Simulation summary

## Cu6Zn (R-3m), (11-20) surface, 5.1 Å film
PET-MAD-S 1.6 (machine-learned potential) results
specific surface energy: 1.72 J/m2

## CsRbSnF6 (P3m1), (11-20) surface, 9.3 Å film
PBEsol results
specific surface energy: 0.27 J/m2

## (001) scheelite HfGeO<sub>4</sub> surface, t<sub>film</sub> = 5.3 Å
MACE-MPA-0 (machine-learned potential) results
specific surface energy: 0.86 J/m2

## (010) monoclinic ordered Hf<sub>0.5</sub>Ti<sub>0.5</sub>S<sub>2</sub> surface (Pc), t<sub>film</sub> = 18.6 Å
PBEsol results
remark: doubtful: it includes the strain energy of another functional's geometry
specific surface energy: 1.02 J/m2

## rhombohedral Sb (R-3m), (11-20) surface, 6.6 Å film
LDA results
remark: doubtful: it includes the strain energy of another functional's geometry
specific surface energy: 0.62 J/m2

## (001) NaCl-type ScBi surface, t<sub>film</sub> = 8.9 Å
MS2 results
remark: doubtful: it includes the strain energy of another functional's geometry
specific surface energy: 0.61 J/m2

## (100) orthorhombic TiWO<sub>5</sub> surface (Pmn2<sub>1</sub>), t<sub>film</sub> = 7.6 Å
PBE results
specific surface energy: 0.43 J/m2

## (001) orthorhombic TiPtSi surface (Pnma), t<sub>film</sub> = 3.7 Å
PBE results
specific surface energy: 2.04 J/m2